DFT results

Formula & Case & Theory & Remark & Combined adsorption energy of the two reactant molecules before reaction (negative = exothermic) [eV] & ΔE (separated reactants → separated products) [eV] & Reaction energy before product desorption, relative to the separated reactants [eV] & E_des of both gaseous products [eV] \\
\hline
α-cristobalite SiO2(101) with 4.9 single Si-OH groups per nm² & etch step (*O)3Si(OH) + HCl(g) + H2O(g) → (*O)3SiCl + H2O(g) + H2O(g) (HCl replacing OH, with H2O as the proton's relay), A = 1.63 nm² per surface cell & r²SCAN+rVV10 & not checked against measurements & -1.40 & 0.20 & -0.34 & 0.54 \\
(111) surface of silicon with one H atop every top-layer Si atom & etch step (*Si)GeH2Cl + HF(g) + H2O(g) → *SiH + GeH2ClF(g) + H2O(g) (HF breaking the last Ge-Si back bond, with H2O as the proton's relay), A = 1.15 nm² per surface cell & ωB97M-V//r²SCAN+rVV10 & not checked against measurements & -0.74 & -0.02 & -0.57 & 0.55 \\